## gaseous NiHF, name: fluorohydridonickel
binary-encounter-Bethe (BEB) theory on Hartree-Fock orbitals with an ωB97M-V threshold results
remark: not checked against measurements; its ionization threshold is unsure; Hartree-Fock's electronic state may differ from DFT's
Maxwellian-averaged ionization rate coefficient at an electron temperature of 2 eV: 4.2e-17 m³/s
Maxwellian-averaged ionization rate coefficient at an electron temperature of 3 eV: 4.6e-16 m³/s
Maxwellian-averaged ionization rate coefficient at an electron temperature of 5 eV: 3.8e-15 m³/s
Maxwellian-averaged ionization rate coefficient at an electron temperature of 10 eV: 2.3e-14 m³/s

## gaseous YH2(OH), name: dihydrido(hydroxo)yttrium
binary-encounter-Bethe (BEB) theory on Hartree-Fock orbitals with an ωB97M-V threshold results
remark: not checked against measurements; Hartree-Fock's electronic state may differ from DFT's
Maxwellian-averaged ionization rate coefficient at an electron temperature of 2 eV: 4.4e-16 m³/s
Maxwellian-averaged ionization rate coefficient at an electron temperature of 3 eV: 2.9e-15 m³/s
Maxwellian-averaged ionization rate coefficient at an electron temperature of 5 eV: 1.6e-14 m³/s
Maxwellian-averaged ionization rate coefficient at an electron temperature of 10 eV: 6.5e-14 m³/s

## gaseous Hf(SMe)4, name: tetrakis(methanethiolato)hafnium
binary-encounter-Bethe (BEB) theory on Hartree-Fock orbitals with an ωB97M-V threshold results
remark: not checked against measurements; Hartree-Fock's electronic state may differ from DFT's
Maxwellian-averaged ionization rate coefficient at an electron temperature of 2 eV: 1.2e-15 m³/s
Maxwellian-averaged ionization rate coefficient at an electron temperature of 3 eV: 8.7e-15 m³/s
Maxwellian-averaged ionization rate coefficient at an electron temperature of 5 eV: 5e-14 m³/s
Maxwellian-averaged ionization rate coefficient at an electron temperature of 10 eV: 2.3e-13 m³/s

## gaseous GaCl(OH2), name: aquachlorogallium
binary-encounter-Bethe (BEB) theory on Hartree-Fock orbitals with an ωB97M-V threshold results
remark: not checked against measurements
Maxwellian-averaged ionization rate coefficient at an electron temperature of 2 eV: 3.1e-16 m³/s
Maxwellian-averaged ionization rate coefficient at an electron temperature of 3 eV: 2.3e-15 m³/s
Maxwellian-averaged ionization rate coefficient at an electron temperature of 5 eV: 1.4e-14 m³/s
Maxwellian-averaged ionization rate coefficient at an electron temperature of 10 eV: 6.6e-14 m³/s